DFT results

formula  space group  theory  result
orthorhombic CrAsO₄  Cmcm, no. 63  r2SCAN+U  energy separation to the next valence band of the same spin 0.00 eV
rhombohedral intermetallic MgAg₅  R32, no. 155  r2SCAN meta-GGA  main component Vzz of the EFG tensor at Mg 0.19 ×10²¹ V/m²; EFG asymmetry parameter η at the Mg site 0.00; Mg NQCC (absolute value) 0.894 MHz; highest pure quadrupole resonance frequency of magnesium 0.268 MHz
CoNiIr2  Cm  r2SCAN meta-GGA  abs(m_spin) on Co (SOC) 1.90 Bohr magnetons; abs(m_spin) on Ni (SOC) 0.44 Bohr magnetons; abs(m_spin) on Ir (SOC) 0.16 Bohr magnetons
triclinic platinum gold fluoride (PtAu₂F₈)  P-1, no. 2  r2SCAN+rVV10  in-plane effective electron mass m*e,∥ 1.7 m_0; me* (DOS) 6.9 m_0; conduction band effective density of states Nc at 300 K 4.6e+20 cm⁻³; energy difference between the first and second conduction bands 1.78 eV; mh* 7.6 m_0; in-plane effective mass of holes 10 m_0
rhombohedral Zn₂P₂S₆  R-3, no. 148  r2SCAN+rVV10  elastic tensor component C15 -0.1 GPa
monoclinic lithium chromium oxide (Li₅CrO₄)  P2/m, no. 10  r2SCAN+U  mean combined spin moment of each Cr atom and the polarization it induces 3 Bohr magnetons
hexagonal intermetallic SrLaGa₄  P6/mmm, no. 191  r2SCAN meta-GGA  ε″ (interband, 3 eV) 15; ε″ (interband, 5 eV) 7.9
rhombohedral intermetallic SrCuZn₂  R-3m, no. 166  r2SCAN meta-GGA  g(EF) 0.49 per eV per atom